Computed values

compound & space group & case & functional & remark & result \\
\hline
BiYO$_{4}$ & No. 141 & - & HSE06 hybrid DFT & - & direction-averaged hole mass m$_{h}$ (harmonic mean) 0.910 m_0 \\
RbBa2TaO5 & Immm & - & DFT-LDA & doubtful & direction-averaged hole mass m$_{h}$ (harmonic mean) 3.123 m_0 \\
PdTeO3 & C2/m & - & rVV10 & doubtful & direction-averaged hole mass m$_{h}$ (harmonic mean) 1.900 m_0 \\
YNaRbCsCl$_{6}$ & No. 216 & - & GGA-PBEsol & doubtful & direction-averaged hole mass m$_{h}$ (harmonic mean) 1.717 m_0 \\
Ti2Fe3Sb2 & R3m & - & r2SCAN meta-GGA & - & direction-averaged hole mass m$_{h}$ (harmonic mean) 0.789 m_0 \\
BiSBr & No. 11 & free-standing 2D crystal, 3-layer & TASK & - & direction-averaged hole mass m$_{h}$ (harmonic mean) 1.503 m_0 \\
MnK$_{2}$Cl$_{4}$Br$_{2}$ & No. 139 & - & vdW-DF2 & doubtful & direction-averaged hole mass m$_{h}$ (harmonic mean) 1.388 m_0 \\
CsAsH & C2/m & - & r2SCAN meta-GGA & - & direction-averaged hole mass m$_{h}$ (harmonic mean) 0.587 m_0 \\
ZrSn2PtSe8 & C2 & sheet, 1 layer & r2SCAN+rVV10 & - & direction-averaged hole mass m$_{h}$ (harmonic mean) 0.383 m_0 \\
ordered MgSn$_{0.25}$Ge$_{0.75}$N$_{2}$ & No. 1 & - & r2SCAN meta-GGA & - & direction-averaged hole mass m$_{h}$ (harmonic mean) 0.620 m_0; mixing energy relative to MgGeN$_{2}$ and MgSnN$_{2}$ in the Pna21 structure 11.16 meV/atom \\
MgCdSSe & Cm & - & r2SCAN-L & - & direction-averaged hole mass m$_{h}$ (harmonic mean) 0.621 m_0 \\
PtSn$_{2}$S$_{4}$Se$_{2}$ & No. 8 & - & r2SCAN-L & doubtful & direction-averaged hole mass m$_{h}$ (harmonic mean) 0.649 m_0 \\
W$_{2}$PbK$_{2}$O$_{8}$ & No. 166 & - & HSE06 hybrid DFT & - & direction-averaged hole mass m$_{h}$ (harmonic mean) 1.156 m_0 \\
MnPdO4 & C2/m & sheet, 2 layers & rVV10 & not the ground state; doubtful & direction-averaged hole mass m$_{h}$ (harmonic mean) 3.346 m_0 \\
ordered Ga$_{0.8}$Al$_{0.2}$P$_{0.6}$Sb$_{0.4}$ & No. 8 & - & r2SCAN meta-GGA & doubtful & direction-averaged hole mass m$_{h}$ (harmonic mean) 0.187 m_0 \\
Al$_{2}$Ge$_{2}$O$_{7}$ & No. 227 & - & r2SCAN meta-GGA & doubtful & direction-averaged hole mass m$_{h}$ (harmonic mean) 0.896 m_0 \\
AsSeCl & No. 156 & free-standing 2D crystal, 2-layer & mTASK & - & direction-averaged hole mass m$_{h}$ (harmonic mean) 0.867 m_0 \\
TiMgLi$_{2}$O$_{4}$ & No. 119 & - & WC & doubtful & direction-averaged hole mass m$_{h}$ (harmonic mean) 1.473 m_0 \\
Li$_{2}$SiTeSe$_{2}$ & No. 36 & - & r2SCAN meta-GGA & doubtful & direction-averaged hole mass m$_{h}$ (harmonic mean) 0.537 m_0 \\
Ca2Hf3O8 & C2/m & - & N12 & doubtful & direction-averaged hole mass m$_{h}$ (harmonic mean) 2.121 m_0 \\
ordered W$_{0.5}$Mo$_{0.5}$Se$_{0.5}$Te$_{1.5}$ & No. 31 & - & r2SCAN+rVV10 & - & direction-averaged hole mass m$_{h}$ (harmonic mean) 1.462 m_0 \\
ordered W$_{0.5}$Mo$_{0.5}$S$_{1.5}$Se$_{0.5}$ & No. 31 & free-standing 2D crystal, 2-layer & rVV10 & - & direction-averaged hole mass m$_{h}$ (harmonic mean) 1.110 m_0 \\
NbTl$_{2}$CsTe$_{4}$ & No. 121 & - & HLE16 & doubtful & direction-averaged hole mass m$_{h}$ (harmonic mean) 0.704 m_0 \\
SrSbAsO6 & P312 & - & r2SCAN+rVV10 & doubtful & direction-averaged hole mass m$_{h}$ (harmonic mean) 4.269 m_0 \\